compound, system, method, remark, result
"O_i defect in amorphous In-Ga oxide, cation ratio In:Ga = 1:2", "charge -2, as an oxide ion, with O bonded to Ga at 1.92 Å, In at 2.04 Å, In at 2.07 Å", r2SCAN meta-GGA, a learned potential made the glass, "highest defect-mode frequency in the harmonic, fixed-host approximation 645 cm⁻¹; Bader charge of that O -1.30 e"
non-crystalline In–Ga–Zn oxide with [In]:[Ga]:[Zn] = 2:3:1, "Zn atom (bonded to 5 O; to 4 O without the defect; 1.64 Å from the defect) at an O vacancy (charge +2; the missing O was bonded to 2 Ga and 1 Zn; nearest metals Zn at 1.6 Å, Ga at 2.4 Å, Ga at 2.7 Å, Zn at 3.5 Å and Ga at 3.5 Å)", LAK on r2SCAN geometries, "such values missed their lab check; a learned potential made the glass; the sign means little, as η is near 1", C_Q(⁶⁷Zn) -21.9 MHz
"Si(OSiH3)2(OH)-OSiH3 + 2 HF reaction (aqueous, Si-O cleavage, SiO2 cluster model)", associative route in 1 M pre-associated etchant with 3 extra explicit solvent waters, ωB97M-V/SMD//B3LYP-D4, this method missed its lab check; the change with temperature is unreliable, Gibbs energy of activation at 80 °C taken as the largest increase from the reactants or any preceding minimum 75.4 kJ/mol; log10(k_Eyring/s⁻¹) per bond at 80 °C with 1 mol/L pre-associated etchant 1.7
reaction SiN(CH3)2* → N(CH3)2* + Si* on Si-terminated MnP-type RhSi(011) (axes b < a < c), -, rev-vdW-DF2, -, "transition-state N–Si bond length for the bond being broken 2.41 angstrom; rigid-slab imaginary frequency at the first-order saddle point, given as a positive number 72 cm⁻¹; net charge on the adsorbate at the saddle point (Bader partitioning) -0.09 e; ΔE_ZPE‡ for the forward reaction -0.02 eV"
reduced-density amorphous InGaZnO4 (ρ = 4.75 g cm⁻³), "O atom (bonded to 3 In; 3.14 Å from the defect) at an O vacancy (charge 0; the missing O was bonded to 2 In and 1 Zn; nearest metals In at 1.8 Å, Zn at 2.2 Å, In at 2.5 Å, Ga at 3.3 Å and In at 3.6 Å)", r2SCAN meta-GGA, not checked against measurements; a learned potential made the glass; includes a lasting rearrangement of the glass; with the core hole its sign may differ, "initial-state oxygen 1s core-electron binding energy minus its mean value in the film without defects 0.27 eV; initial-state contribution to the O 1s binding energy shift, referenced to the same atom with no defect present 0.33 eV"
"bare Si(100), with buckled dimers (p(2×2))", "surface Si atom (bonded to 3 Si, and to In of the adsorbate; 0.2 Å below the adsorbate-free surface's top heavy atom; one of 2 alike) beside intact adsorbed InCl3, coverage 0.85 per nm²", r2SCAN+rVV10, "partly dissociated, with a bond stretched by over 18%; at best metastable, as a reacted form is lower", minimum bond distance r_min(Si–Si) 2.37 angstrom; longest Si–Si bond 2.43 angstrom; Si(surface)-In(adsorbate) bond distance 2.79 angstrom
amorphous In-Ga-Zn oxide (In:Ga:Zn = 5:1:6), "6 Ga atoms, defect-free, quenched sample 4", HSE06 on r2SCAN geometries, such values missed their lab check; a learned potential made the glass, mean absolute ⁷¹Ga quadrupolar coupling constant C_Q over all sites 16.5 MHz; average magnitude of C_Q(⁷¹Ga) for the 5 Ga atoms bonded to 4 O 17.7 MHz
"bare Cu(111) versus methylated amorphous SiO2 (a model of SiOCH), with 2.8 Si-CH3 and 1.4 OH per nm²", "initial uptake of bis(cyclopentadienyl)cobalt after the inhibitor (dimethylamino)trimethylsilane (100 Pa; a layer with a one-molecule gap in each cell wherever it stays, which leaves SiOCH with none), precursor at 10 Pa", transition-state theory on r2SCAN+rVV10 (no better than guessing on published processes), "this method missed its lab check on sticking probabilities; first steps on ideal surfaces, not a film's selectivity; one patch of a glass that a learned potential made; the slab may have a lower form; this approach missed its lab check on selectivity; uptake on Cu(111) may be too high", log10 of the ratio of the uptake rate on Cu(111) to that on SiOCH at 150 °C 7.7; log10 of the ratio of the uptake rate on Cu(111) to that on SiOCH at 250 °C 6.0; log10 of the ratio of the uptake rate on Cu(111) to that on SiOCH at 350 °C 4.8